r²SCAN run on Zr6MoAg [C2/m], (100) surface plane, 4.7 Å film finished: γ_surf = 1.54 J m-2
GGA-PBEsol run on ZrIn2Al [I4/mmm], (100) surface plane, 10.3 Å film finished: γ_surf = 1.45 J m-2
HISS run on Hf4BiAsP2 [P-6m2], (11-20) surface plane, 5.6 Å film (remark: doubtful: it includes the strain energy of another functional's geometry) finished: γ_surf = 1.63 J m-2
HSE run on Ce2Ru2Al [Cmce], (010) surface plane, 9.9 Å film (remark: doubtful: it includes the strain energy of another functional's geometry) finished: γ_surf = 1.40 J m-2
PET-OMAD-S (machine-learned potential) run on La2Pd6Sn [P-3m1], (10-10) surface plane, 9.9 Å film finished: γ_surf = 1.16 J m-2
HSE run on In4Bi [C2/m], (010) surface plane, 7.0 Å film (remark: doubtful: it includes the strain energy of another functional's geometry) finished: γ_surf = 0.31 J m-2
r²SCAN run on Ra2PdO3 [Immm], (001) surface, 13.5 Å film finished: γ_surf = 0.43 J m-2
r²SCAN run on NbRhNi2 [Pmmn], (100) surface, 8.5 Å film finished: γ_surf = 2.40 J m-2
r²SCAN run on ordered HfTa0.5Nb0.5Ge [Immm], (100) surface plane, 5.7 Å film finished: γ_surf = 2.45 J m-2
HSE run on NbAu2Zn3 [P4/mmm], (110) surface plane, 8.1 Å film (remark: doubtful: it includes the strain energy of another functional's geometry) finished: γ_surf = 1.30 J m-2
r²SCAN run on Mn2FeSn [F-43m], (110) surface plane, 6.3 Å film finished: γ_surf = 1.10 J m-2
PET-OMat-S (machine-learned potential) run on YHfPt4Ga2 [P-6m2], (11-20) surface, 6.4 Å film finished: γ_surf = 1.34 J m-2
PET-OMat-S (machine-learned potential) run on Ga4BAs4Sb [R3m], (11-20) surface, 5.9 Å film finished: γ_surf = 0.35 J m-2
PET-OMAD-S (machine-learned potential) run on ordered Mg0.5Hg0.5Te [I-42d], (110) surface plane, 9.1 Å film finished: γ_surf = 0.24 J m-2
r²SCAN run on Ti2Pt [I4/mmm], (100) surface plane, 6.3 Å film finished: γ_surf = 2.26 J m-2
HSE run on RbMgSb [P4/nmm], (100) surface plane, 17.0 Å film finished: γ_surf = 0.42 J m-2
WC run on Rb2K2BeAs2 [R-3m], (11-20) surface plane, 14.2 Å film (remark: doubtful: it includes the strain energy of another functional's geometry) finished: γ_surf = 0.37 J m-2
mBEEF run on Ta2CN [Cmc21], (110) surface, 4.1 Å film (remark: doubtful: it includes the strain energy of another functional's geometry) finished: γ_surf = 2.53 J m-2
r²SCAN+D3(BJ)-ATM run on ScAg3Zn2 [P6_3/mmc], (10-10) surface plane, 7.7 Å film finished: γ_surf = 1.39 J m-2
SevenNet-0 (machine-learned potential) run on ScIrO4 [P2_1/c], (001) surface plane, 3.5 Å film finished: γ_surf = 0.78 J m-2
GGA-PBEsol run on ordered Cd0.25Zn0.75S [R3m], (11-20) surface plane, 5.8 Å film finished: γ_surf = 0.47 J m-2
r²SCAN run on ThAsS [P4/nmm], (100) surface plane, 9.9 Å film finished: γ_surf = 1.06 J m-2
PET-OMAD-S (machine-learned potential) run on MgAg3Ga3 [R-3m], (10-11) surface plane, 12.6 Å film finished: γ_surf = 0.63 J m-2
r²SCAN run on Ta6Ni7 [R-3m], (10-11) surface, 8.2 Å film finished: γ_surf = 2.96 J m-2